Computed values

## P1 Pd1 Sr1 [I41md, no. 109]
DFT-PBEsol results
lowest Γ-point phonon frequency excluding acoustic modes (imaginary reported as negative): 102.9 cm^-1

## zinc tetracyanidoborate (ZnB2C8N8), neutral C vacancy defect (VC) (site 2 of 2) in a sheet, 19-atom simulation cell
GAM results
remark: doubtful
electron affinity χ: 5.29 eV

## aluminium monoxycarbide (Al2CO) [R-3m, no. 166], Ge on the Al site (GeAl) (next to 6 C), 1/16 substitution
DFT-r2SCAN results
remark: doubtful
ΔE_sub: 4.23 eV

## AgAlO2 [Pna21], (100) surface, 8.0 Å film
DFT-HSE06 results
calculated minimum direct band gap: 2.704 eV

## InGa7TeSe7 [P3m1], Sb substituting for Se (site 3 of 7), 1 in 21
N12 results
remark: doubtful: the moment doesn't fit the electron count, so bands are partly filled on this k-mesh
net spin magnetic moment per cell: 0.576 Bohr magnetons
highest spin magnetic moment among all atomic sites: 0.075 Bohr magnetons

## Fe3 Ni7 Pd1 Pt1 [Pmm2, no. 25]
r2SCAN+rVV10 results
density of states within about 0.4 eV of the Fermi energy: 0.622 states/eV per atom
spin polarization near E_F: -57.29 %
highest spin magnetic moment among all atomic sites: 3.354 Bohr magnetons

## titanium trisulphide (TiS3) [P21/m, no. 11], Ir on the S site (IrS) (site 2 of 3), 1/24 substitution
PET-OMat-S+D3(BJ) (machine-learned potential) results
ΔE_sub: 2.40 eV

## CdZn2Te3 [Cc], Cu substituting for Cd, 1 in 6
DFT-r2SCAN results
ΔE_sub: 1.44 eV

## Cu7 Si1 [Fm-3m, no. 225], Ge on the Si site (GeSi), 1/4 substitution
r2SCAN+SOC results
density of states within about 0.4 eV of the Fermi energy: 0.265 states/eV per atom

## Al4 Co2 Fe1 [I4/mmm, no. 139]
DFT-r2SCAN results
remark: doubtful
density of states within about 0.4 eV of the Fermi energy: 0.324 states/eV per atom
spin polarization near E_F: -2.66 %
highest spin magnetic moment among all atomic sites: 1.312 Bohr magnetons

## Cd1 Mg1 O4 Zn2 [Pm, no. 6], N on the O site (NO) (next to 2 Cd, 1 Mg and 1 Zn), N doping level: 12.5%
DFT-r2SCAN results
net spin magnetic moment per cell: 1 Bohr magnetons
highest spin magnetic moment among all atomic sites: 0.509 Bohr magnetons

## Au1 Ni2 Zn1(100) slab [I-4m2, no. 119], 3.7 Å thick layer
DFT-PBEsol results
density of states within about 0.2 eV of the Fermi energy: 1.015 states/eV per atom